{"formula": "tetragonal LaRu2SiAs", "sg": "I4mm, No. 107", "xc": "LAK", "enthalpy of formation [eV per atom]": -0.94}
{"formula": "CaRuN", "sg": "P42/mmc", "xc": "r2SCAN+SOC", "enthalpy of formation [eV per atom]": -0.53}